hybrid DFT (HSE06) run on AlFeO6Y2 (P2_1/c) finished: calculated electronic band gap = 3.8 eV
hybrid DFT (HSE06) run on Co2O4Si (Pnma) finished: calculated electronic band gap = 4.1 eV